crystal  space group  case  functional  remark  isotropic hyperfine coupling constant of ¹⁷⁷Hf [MHz]  dipolar ¹⁷⁷Hf hyperfine coupling constant T (A∥ = a$_{iso}$ + 2T) [MHz]
o-HfO$_{2}$  Pca2$_{1}$  F replacing O neighboring F replacing O, charge +1, spin 1/2, on the O site with 3 Hf at a mean 2.10 Å and the O site with 3 Hf at a mean 2.10 Å, about C1 symmetry, nucleus: Hf with 7 O at 2.05 to 2.23 Å, 3.34 Å from the atom with the most spin  r²SCAN on HSE06 geometries  hardly checked against measurements for such a metal; this charge is never the stable one; the electron may be partly the host's own; the orbital term is left out, and may be large; the isotropic part lacks core polarization  32.3  -0.92